Al2Co4CrNi (space group #166) by r²SCAN+rVV10 (remark: doubtful: it includes the strain energy of another functional's geometry) => E_f -0.20 eV per atom
GaLuO3 (space group #221) by r2SCAN => E_f -2.63 eV per atom
CdZn4S3Te2 (space group Imm2) by r2SCAN => E_f -0.73 eV per atom
Al3CoSi2Y3 (space group #189) by PBEsol => E_f -0.75 eV per atom
BiS6SbSc2 (space group #8) by r²SCAN+D3(BJ) => E_f -1.31 eV per atom
CaPdAgSn2 (space group C2) by r2SCAN => E_f -0.48 eV per atom
KLiPTl (space group #160) by LDA => E_f -0.40 eV per atom
C3Mo2Ta4 (space group #156) by PBEsol => E_f -0.51 eV per atom
AuCoGeMn (space group #216) by HSE06 => E_f -0.17 eV per atom
C4SiSn5 (space group #8) by PBEsol => E_f 0.64 eV per atom
Co3Ti2Y (space group #123) by PBEsol => E_f -0.32 eV per atom
Al2GeO6Zn (space group #146) by WC (remark: doubtful: it includes the strain energy of another functional's geometry) => E_f -2.35 eV per atom
S3Sc8Te (space group #107) by r2SCAN => E_f -1.19 eV per atom
RhCo6 (space group C2/m) by r²SCAN-L (remark: doubtful: it includes the strain energy of another functional's geometry) => E_f 0.05 eV per atom
Au4K4PbSn (space group #5) by PBEsol => E_f -0.26 eV per atom
ZrAuGa (space group P-6m2) by RPA@r²SCAN (remark: doubtful: it includes the strain energy of another functional's geometry) => E_f -0.64 eV per atom